Within HSE06//r²SCAN+rVV10, the hydroxylated (0001) surface of wurtzite ZnO, bearing 5.6 bridging OH per nm², after uptake of 1.8 HF per nm² (1.08 nm² supercell) (remark: a rebuilt layer, which a real surface needn't reach; the polar slab has an unscreened field) is found to have a shift of the vacuum level from the unmodified surface (against the potential deep in the slab) of 1.27 eV.
diamond (100) surface, initially bare with (2×1) symmetric dimers, with 7.9 × 10¹⁴ O atoms/cm² adsorbed (1.01 nm² supercell) was studied in r²SCAN+rVV10 (remark: a rebuilt layer, which a real surface needn't reach; r2SCAN+rVV10's magnetism here may be an artefact; this method missed its lab check on level shifts), where its shift of the vacuum level from the unmodified surface (against the potential deep in the slab) equals 1.25 eV.
Within rev-vdW-DF2//r²SCAN+rVV10, a rearranged form of bare β-Si3N4(0001), after replacing 2 N by 3 O at 4.0 places per nm² (1.50 nm² supercell) (remark: a rebuilt layer, which a real surface needn't reach) is found to have a shift of the vacuum level from the unmodified surface (against the potential deep in the slab) of 0.28 eV.
Within rev-vdW-DF2//r²SCAN+rVV10, HfO2(-111) in the monoclinic phase, hydroxylated, with 2.3 atop and 2.3 bridge-site OH per nm² and 4.6 OH per nm² exchanged for F (1.31 nm² supercell) is found to have a shift of the vacuum level from the unmodified surface (against the potential deep in the slab) of 0.37 eV.
Within r²SCAN+rVV10, initially bare anatase TiO2(101), after replacing 1.7 O per nm² by S (1.16 nm² supercell) is found to have a shift of the vacuum level from the unmodified surface (against the potential deep in the slab) of 0.34 eV.
Within rev-vdW-DF2//r²SCAN+rVV10, the α-quartz SiO2(0001) surface bearing 9.7 geminal silanols per nm², with 6.3 OH per nm² then replaced by F (1.44 nm² supercell) is found to have a shift of the vacuum level from the unmodified surface (against the potential deep in the slab) of 0.46 eV.
Within r²SCAN+rVV10, HBr-adsorbed Ge(100) (θ = 4.7 HBr/nm², clean starting surface: p(2×2), buckled dimers) (1.28 nm² supercell) (remark: a rebuilt layer, which a real surface needn't reach; this method missed its lab check on level shifts) is found to have a shift of the vacuum level from the unmodified surface (against the potential deep in the slab) of 0.87 eV.
the surface of amorphous InGaZnO4, initially clean, with HBr adsorbed at an areal density of 7.7 nm⁻² (1.16 nm² supercell) was studied in RPBE//r²SCAN+rVV10 (remark: a rebuilt layer, which a real surface needn't reach; one patch of a glass that a learned potential made), where its shift of the vacuum level from the unmodified surface (against the potential deep in the slab) equals 0.91 eV.
Within rev-vdW-DF2//r²SCAN+rVV10, H-terminated Si(110) (one H per top Si atom) with 2.4 H per nm² replaced by Br (1.25 nm² supercell) (remark: r2SCAN+rVV10 missed its lab check on level shifts) is found to have a shift of the vacuum level from the unmodified surface (against the potential deep in the slab) of 0.44 eV.
Si0.5Ge0.5(100)-(2×1), with one Cl on each dimer atom, after replacing 6.5 Cl per nm² by F (1.23 nm² cell) was studied in RPBE//r²SCAN+rVV10 (remark: a rebuilt layer, which a real surface needn't reach; one random arrangement of the alloy; r2SCAN+rVV10 missed its lab check on level shifts), where its shift of the vacuum level from the unmodified surface (against the potential deep in the slab) equals -0.52 eV.
OH-terminated β-Ga2O3(010) (5.8 terminal and 5.8 bridging groups per nm²) with 2.9 HCl adsorbed per nm² (1.37 nm² supercell) was studied in RPBE//r²SCAN+rVV10, where its shift of the vacuum level from the unmodified surface (against the potential deep in the slab) equals 0.41 eV.
AlN(0001) with a mixed termination of 75% Al–NH2 and 25% Al–NH3, after Br replaces 1.0 × 10¹⁴ NH2 per cm² (1.00 nm² supercell) was studied in r²SCAN+rVV10 (remark: the polar slab has an unscreened field), where its shift of the vacuum level from the unmodified surface (against the potential deep in the slab) equals 0.60 eV.